Simulation summary

When Mo(C6H6)2 adsorbed on a full inhibitor layer of acetylacetone (enol) (bound by Hacac + OH* → C5H7O2* + H2O; 3.6 per nm²), less one molecule per cell, on amorphous Al2O3 with 7.2 OH per nm² (1.11 nm² cell) is calculated with HSE06-D3(BJ)//r²SCAN+rVV10 (remark: not checked against measurements; a structure isn't fully relaxed; one patch of a glass that a learned potential made; the slab has a lower form), the E<sub>ads</sub> of the molecule (negative = bound) is -0.58 eV.
When loss of one Cl atom from adsorbed Al(CH<sub>3</sub>)<sub>2</sub>ClI to the surface, forming Al(CH<sub>3</sub>)<sub>2</sub>I* and Cl*, on Al-terminated Al<sub>3</sub>Ta(110) is calculated with harmonic transition-state theory on r²SCAN+rVV10//rev-vdW-DF2 (remark: the same calculation in rev-vdW-DF2 missed its lab check on barriers; an earlier saddle may be higher), the log10 of the forward rate constant in s⁻¹ at 200 °C is 6.6, the log10 of the forward rate constant in s⁻¹ at 300 °C is 7.7, the log10 of the forward rate constant in s⁻¹ at 400 °C is 8.4 and the log₁₀(k_−1/s⁻¹), reverse step, per site with θ = 1 for each reacting adsorbate, T = 300 °C is 5.6.
We ran r2SCAN on O at an interstitial site in amorphous In-Ga-Zn oxide (In:Ga:Zn = 10:1:1 at. ratio) (total charge -1, r(O–In) = 2.13 Å, 2.14 Å, 2.18 Å) (remark: a learned potential made the glass) and found that its Bader charge of that O is -1.18 e.
We ran LAK on Pd<sub>2</sub>Mg [Pnma] (r²SCAN geometry, b < a < c setting) and found that its resistivity–mean free path product for transport along a, constant-λ approximation is 14.2 ×10⁻¹⁶ Ω m², its product of bulk resistivity and electron mean free path for current along b, with constant mean free path is 28.8 ×10⁻¹⁶ Ω m², its c-axis ρ₀λ figure of merit in the constant-mean-free-path approximation is 15.6 ×10⁻¹⁶ Ω m² and its resistivity scaling figure of merit ρλ (constant-λ approximation, from orientation-averaged σ) is 17.7 ×10⁻¹⁶ Ω m².
When the reaction Ru(C6H6)(chd) → Ru(C6H6)* + chd (Ru(C6H6)(chd) = (benzene)(1,3-cyclohexadiene)ruthenium) at a full inhibitor layer of acetylacetone (enol) (bound by Hacac + NH2* → C5H7O2* + NH3; 3.4 per nm²), less one molecule per cell, on amorphous Si3N4 with 4.3 NH2 and 4.3 NH per nm² (1.16 nm² cell) is calculated with r²SCAN+rVV10 (remark: not checked against measurements; a spectator ligand has slipped on or left its metal; its edge-sharing tetrahedra may be unusually reactive; one patch of a glass that a learned potential made; the slab has a lower form), the reaction energy from the separated reactants to the separated products is 2.98 eV.
When an O atom (bonded to 3 In and 1 Zn; 3.30 Å from the defect) at interstitial H (charge -1; as H on metal; nearest metals In at 1.8 Å, In at 2.0 Å, In at 2.4 Å, In at 3.2 Å and In at 3.6 Å) in amorphous In-Ga-Zn oxide (In:Ga:Zn = 4:1:1) is calculated with r2SCAN (remark: such values missed their lab check; a learned potential made the glass; the structure isn't a minimum in HSE06; usually not the lowest form at this charge; includes a lasting rearrangement of the glass), the ¹⁷O C_Q is 2.88 MHz and the asymmetry parameter of the nuclear quadrupole interaction is 0.44.
When amorphous indium gallium oxide (1:5 In:Ga) with one O replaced by N (O site, host d(O–Ga) = 1.91, 2.06, 2.07 Å and d(O–In) = 2.33 Å, E<sub>F</sub> = E<sub>CBM</sub>, μ = ½E(N<sub>2</sub>) and ½E(O<sub>2</sub>)) is calculated with r2SCAN (remark: a learned potential made the glass; not checked against measurements, and a related check on crystals missed; a single hole may be bound too weakly; one site in one model), the charged-state formation energy (q = 0) is 4.85 eV.
When the reaction O-H* + HfCl4 → O-HfCl3* + HCl at a full inhibitor layer of acetylacetone (enol) (bound by Hacac + OH* → C5H7O2* + H2O; 2.5 per nm²) on disordered RuO<sub>2</sub> layer on Ru(0001), with 3.8 OH per nm² (a model of ruthenium's native oxide) (cell footprint 1.57 nm², gas pressure set to 10 Pa) is calculated with transition-state theory on r²SCAN+rVV10 (remark: not checked against measurements; from a constrained structure, not a true saddle; one patch of a glass that a learned potential made; the true top may be higher; with estimated vibrations), the Arrhenius activation energy at 250 °C, relative to the adsorbed state is 0.72 eV, the log10 A (s⁻¹), reaction from the adsorbed state, 250 °C is 13.1, the log10 of the rate constant from the adsorbed state in s⁻¹ at 250 °C is 6.2 and the log10 of the reactive sticking probability at 250 °C is 0.0.
We ran RPBE + dilute-defect thermodynamics on Cu on Al's site in CuAl [C2/m] (the 4i Al site whose nearest neighbor is Cu at 2.50 Å, cell with β = 125°) (remark: not checked against measurements) and found that its effective defect formation energy in the stoichiometric compound at low temperature is 0.83 eV.
When γ-TiCu [P4/nmm] is calculated with r²SCAN + spin-orbit coupling (remark: not checked against measurements), the resistivity–mean free path product for transport along a, constant-λ approximation is 9.80 ×10⁻¹⁶ Ω m², the c-axis ρ₀λ figure of merit in the constant-mean-free-path approximation is 16.0 ×10⁻¹⁶ Ω m² and the ρλ averaged over directions at constant λ is 11.3 ×10⁻¹⁶ Ω m².
We ran r²SCAN on HSE06 geometries on Au on the Si site (Au<sub>Si</sub>) in α-quartz silica (charge -2, spin 1/2, about C1 symmetry, nucleus: O with 1 Si at 1.55 Å and 1 Au at 2.38 Å, 2.38 Å from the atom with the most spin) and found that its eQV_zz/h at the ¹⁷O nucleus is -2.48 MHz and its net unpaired spin inside the atomic Voronoi polyhedron is 0.069 electrons.
When the C–C complex, with each C sitting off-centre in its own Ni vacancy, in nickel monoaluminide (NiAl) [Pm-3m] (CsCl-type lattice, 108-site simulation cell, r(C–C) = 1.39 Å, nominal site separation 2.86 Å, 2 host neighbors shared, one C adjacent to 1 Ni and 4 Al, the other 4-fold coordinated by Al) is calculated with PBEsol on rescaled r²SCAN geometries (remark: not checked against measurements; the lone C has another site of nearly the same energy; may include binding to the vacancy beside C), the binding energy (positive for attraction) is 1.502 eV.
When a vertical stack of GaSe-type monolayer AlTe (top) and polar monolayer α-In<sub>2</sub>Se<sub>3</sub> (bottom) (1×1 on 1×1 cells, the polar layer strained to fit, the polar layer's dipole away from GaSe-type AlTe, which lies on its sixfold side) is calculated with optB86b-vdW (remark: not checked against measurements), the valence band edge of GaSe-type AlTe relative to the vacuum below the polar layer is -4.637 eV, the conduction band offset (GaSe-type AlTe's edge minus the polar layer's) is 1.541 eV and the conduction band edge of GaSe-type AlTe relative to the vacuum below the polar layer is -2.863 eV.
When an O atom (bonded to 2 In and 1 Zn at 2.06 to 2.09 Å) in amorphous InGaZnO4 of low density (4.75 g/cm³) (defect-free, quenched sample 4) is calculated with HSE06 on r²SCAN geometries (remark: such values missed their lab check; a learned potential made the glass), the ¹⁷O C_Q is 6.60 MHz.
When V_Si in silicon-I (defects of charge +2, ignoring scattering from mobile carriers) is calculated with PBEsol (partly with r²SCAN force constants) + T-matrix and Boltzmann transport (remark: the same calculation in r2SCAN missed its lab check on dopants that give free carriers; the change in the bonds probably reaches beyond the atoms calculated; rough, as it's largely extrapolated to long waves; from a small supercell, whose images affect the defect strongly; a lower structure may have been missed; this charge state may not be the stable one; rough, as an atom is too loosely held to be harmonic; sensitive to a small gap between the defect's levels), the phonon thermal conductivity at 300 K and a defect density of 1 × 10²¹ cm⁻³ is 11.2 W m-1 K-1.
When aqueous [Bi(C6H5N3)(OH)(H2O)6]²⁺ (distorted dodecahedral, singlet, ligand bound by 1 ring N, protonated at ring N; ligand, in any protonation state: benzotriazole) is calculated with B3LYP-D4/C-PCM with no outer waters, the O-H bond distance (most positive H) is 0.972 Å, the zero point energy E<sub>ZP</sub> is 696.6 kJ/mol and the ligancy of Bi is 8.
When an unsupported (110) film with a thickness of 0.67 nm, made of tungsten (W) [Im-3m] (slab of 3 atomic layers, ordered Cl adlayer (7 atoms/nm²) on the top surface, 300 K, transport along [001]) is calculated with PBEsol + non-self-consistent spin-orbit coupling on rescaled r²SCAN geometries (remark: not checked against measurements; the adsorbed atoms are so close that they probably repel and overlap), the ballistic Landauer conductance per width is 7.36 G₀/nm, the Sharvin conductance per unit area is 0.852 ×10¹⁵ S/m², the ballistic conductance per unit area normalised by its bulk value is 0.957, the conductivity relative to bulk at the same constant relaxation time is 0.587 and the ballistic conductance ratio G/G<sub>clean</sub> (same crystallographic direction) is 0.649.
When the entrance-channel complex of the gas-phase SnCl<sub>4</sub> + Al(C<sub>2</sub>H<sub>5</sub>)<sub>3</sub> → Sn(C<sub>2</sub>H<sub>5</sub>)Cl<sub>3</sub> + Al(C<sub>2</sub>H<sub>5</sub>)<sub>2</sub>Cl exchange reaction (spin multiplicity 1) is calculated with ωB97X-D3(BJ), the S − S(separated reactants) at 298 K and 1 bar is -164.5 J/(mol K) and the Hirshfeld group charge Q of the atoms originating from the first reactant is 0.22 e.
We ran transition-state theory on r²SCAN+rVV10 (no better than guessing on published processes) on the initial uptake of HfCl4 after the inhibitor bis(dimethylamino)dimethylsilane (100 Pa; a full layer wherever it stays) on pristine Co(0001) compared to a-SiO<sub>2</sub> with a surface OH density of 4.1 per nm² (partial pressure of the precursor: 10 Pa) (remark: this method missed its lab check on sticking probabilities; first steps on ideal surfaces, not a film's selectivity; one patch of a glass that a learned potential made; the slab has a lower form; this approach missed its lab check on selectivity; uptake on Co(0001) may be too high; uptake on SiO2 is rough) and found that its base-10 logarithm of the uptake rate on Co(0001) relative to SiO<sub>2</sub> at 150 °C is 0.0, its base-10 logarithm of the uptake rate on Co(0001) relative to SiO<sub>2</sub> at 250 °C is 0.2 and its base-10 logarithm of the uptake rate on Co(0001) relative to SiO<sub>2</sub> at 350 °C is 0.7.
When the reaction Mo(NMe2)4 → C8H23MoN4* + H* (by C-H scission; Mo(NMe2)4 = tetrakis(dimethylamido)molybdenum) on clean Ru(0001) (cell footprint 1.01 nm², gas pressure set to 10 Pa) is calculated with transition-state theory on r²SCAN+rVV10 (remark: this method missed its lab check on sticking probabilities; crowded by its periodic images), the Arrhenius activation energy at 250 °C, relative to the adsorbed state is 0.22 eV, the log10 A (s⁻¹), reaction from the adsorbed state, 250 °C is 13.0, the log10 of the rate constant from the adsorbed state in s⁻¹ at 250 °C is 10.8, the log10 of the backward rate constant (s⁻¹) at 250 °C is 3.8 and the log10 of the reactive sticking probability at 250 °C is 0.0.
We ran PBEsol ΔSCF on r²SCAN+rVV10 geometries on a surface Co atom (bonded to H and 9 Co, and to B of the adsorbate; level with the adsorbate-free surface's top heavy atom; one of 2 alike) beside reacted B2H6 (split into B2H5 (on Co) and H (on Co)) on clean Co(0001) (coverage 1.19 × 10¹⁴ cm⁻²) (remark: its lab check passed, but had no case like this; other products may be lower; about the mean of a spin-split line) and found that its XPS chemical shift of Co 2p3/2 from the substrate component is -0.02 eV.
When one H2O molecule in a-Si:H with 10 at.% H (H<sub>12</sub>Si<sub>108</sub> model) (static geometry at the minimum-energy site of one simulation cell, centre 2.81 Å from the closest atom of the guest-free glass, closest contact H···Si = 2.52 Å) is calculated with r²SCAN+rVV10 (remark: a learned potential made the glass; for the intact gas, which may also react with the glass), the harmonic vibrational frequency of the guest's highest mode with the glass atoms frozen is 3670 cm-1, the 2nd highest harmonic frequency from the guest-only partial Hessian is 3580 cm-1, the 3rd highest harmonic frequency of the guest (host atoms fixed) is 1540 cm-1, the harmonic vibrational frequency of the guest's 4th highest mode with the glass atoms frozen is 330 cm-1, the harmonic vibrational frequency of the guest's 5th highest mode with the glass atoms frozen is 270 cm-1 and the harmonic vibrational frequency of the guest's 6th highest mode with the glass atoms frozen is 210 cm-1.
We ran PBEsol ΔSCF on r²SCAN+rVV10 geometries on an O atom (bonded to C, and to Si of the surface) of intact adsorbed HCOOH on pristine CoSi<sub>2</sub>(111) terminated by a complete Si–Co–Si triple layer (coverage 0.91 × 10¹⁴ cm⁻²) (remark: not checked against measurements; at best metastable, as a reacted form is lower) and found that its O 1s XPS chemical shift referenced to O bonded to C in the free HCOOH molecule after addition of the adsorbate-free surface's work function is -0.66 eV.
We ran HSE06 on Sn on Ga's site with added H near the interface of amorphous Al2O3 on amorphous InGa3Zn2O8 (0.7 Å into the amorphous InGa3Zn2O8 from interface 1) (remark: one site in one model; includes a wider rearrangement of the stack; not checked against measurements) and found that its energy gain on capture of a free H atom (positive if bound), Fermi level at the a-InGa<sub>3</sub>Zn<sub>2</sub>O<sub>8</sub> conduction band minimum is 3.04 eV.
We ran HSE06 on the Nb_W-V_Se defect pair in a free-standing 2H-WSe<sub>2</sub> monolayer (remark: not checked against measurements) and found that its formation energy when neutral (from bcc Nb, bcc W and solid Se) is 1.93 eV.
We ran r²SCAN+rVV10 on a 5-atom Ru cluster on Cu(111) (lowest form found, unreacted with the surface) (remark: this method missed its lab check) and found that its E<sub>b</sub>/n relative to isolated adatoms (positive = attractive) is 1.30 eV, its adatom detachment energy (one atom, final state an isolated adatom) is 1.22 eV, its per-atom energy with the bulk metal as zero is 1.92 eV, its mean adsorption energy per atom relative to free atoms (positive = exothermic) is 4.75 eV and its E<sub>frag</sub> (3 + 2 atoms, fragments adsorbed) is 1.94 eV.
We ran HSE06 on r²SCAN+rVV10 geometries on wurtzite AlN with 4.17% Gd on the cation sublattice (unstressed, one Al<sub>46</sub>Gd<sub>2</sub>N<sub>48</sub> SQS, +P to −P along the lowest unconstrained path located, 48 f.u. switched) (remark: 4f levels left out) and found that its calculated band gap (at the transition state) is 4.80 eV.
We ran r²SCAN+rVV10 on the reaction HfCl4 → HfCl3* + Cl* at a full inhibitor layer of acetic acid (bound by AcOH + OH* → C2H3O2* + H2O; 6.7 per nm²) on amorphous HfO<sub>2</sub> with 6.7 OH/nm² (cell footprint 1.19 nm²) (remark: not checked against measurements; from a constrained structure, not a true saddle; one patch of a glass that a learned potential made; other bonds change too) and found that its transition-state energy relative to the separated reactants is 2.59 eV, its E<sub>TS</sub> − E<sub>IS</sub>, with the adsorbed state as initial state (IS) is 4.16 eV and its inhibitor-induced shift in transition-state energy (inhibited minus uninhibited surface, each at its best site) is 4.87 eV.
When As on the Te site (As<sub>Te</sub>) in rhombohedral bismuth telluride [R-3m] (Wyckoff site 6c, coordinated by 3 Bi and 2 Te at an average distance of 3.36 Å, chemical potentials set to those of the pure elements) is calculated with rev-vdW-DF2 with HSE06 band edges (remark: not checked against measurements), the ΔH<sub>f</sub> (E<sub>F</sub> = E<sub>VBM</sub> + E<sub>g</sub>/2) is 0.67 eV and the favoured charge state with the Fermi energy at the middle of the band gap is -1 e.
When the nearest metal to an H on metal at an O vacancy holding two H (charge 0) in In-Ga-Zn oxide (amorphous, 3:1:1 metal atomic ratio) is calculated with HSE06 ΔSCF on r²SCAN geometries (remark: not checked against measurements; a learned potential made the glass), the avg. ΔBE(Zn 2p) (4 Zn sites, vs. mean Zn BE of the defect-free film) is 0.14 eV, the lowest Zn 2p binding energy shift among 4 Zn sites with respect to the Zn average in the defect-free film is -0.21 eV, the shift in Zn 2p core-electron binding energy (ΔCEBE) from the Zn average of the film without defects, maximum of 4 zinc sites is 0.51 eV and the 1-standard-deviation spread of the Zn 2p XPS chemical shift over the 4 sites at which that atom is zinc is 0.32 eV.
We ran scalar-relativistic MP2 on an isolated pair of neutral S and Ba atoms (lowest electronic state found, head-on collision, by centre-of-mass energy) (remark: not checked against measurements) and found that its r<sub>min</sub> at 1000 eV is 0.585 Å.
We ran HISS on interstitial H in amorphous Ga-Zn oxide (Ga:Zn = 1:2) (156-atom sample no. 3, Fermi level at the conduction band minimum, against ½H2) (remark: a learned potential made the glass; the activation energy is too high, to judge by measurements) and found that its sum of the lowest formation energy and the long-range migration barrier, charge +1 is 1.08 eV.